Simulation summary

BeCuAlSe3 (space group Cm) was studied in DFT (r2SCAN), where its calculated VBM–CBM gap equals 1.74 eV.
Within DFT (r2SCAN), CaAg2SnSe4 (space group I-4) is found to have an average volume per atom of 29.6 A^3/atom.